Computed values

Al<sub>2</sub>FeMnNi<sub>2</sub>Ti<sub>2</sub> (P-4m2) | DFT-PBEsol | DOS within ~0.2 eV of E<sub>F</sub> 0.547 states/eV per atom | spin polarisation near the Fermi level 12.04 % | largest local spin magnetic moment μ<sub>spin</sub> 0.498 μB | magnetocrystalline anisotropy energy E<sub>MCA</sub> (positive favors an easy axis) -0.001 meV atom⁻¹ | MAE density (easy axis if positive) -0.010 MJ/m³ | orbital magnetic moment μ<sub>L</sub> of the most magnetic species 0.011 μB
N<sub>4</sub>Ru<sub>3</sub>Zr (Cmmm), pressure: 3 GPa | optB86b-vdW | DOS within ~0.2 eV of E<sub>F</sub> 0.953 states/eV per atom
Al<sub>2</sub>Ga<sub>3</sub>N<sub>2</sub>Sb<sub>3</sub> (Cm) | DFT-HSE06 | DOS within ~0.2 eV of E<sub>F</sub> 0.052 states/eV per atom
GeIr (P6<sub>3</sub>/mmc) | vdW-DF-cx | DOS within ~0.2 eV of E<sub>F</sub> 0.363 states/eV per atom | ⟨v<sub>F</sub>⟩ 8.221 10⁵ m/s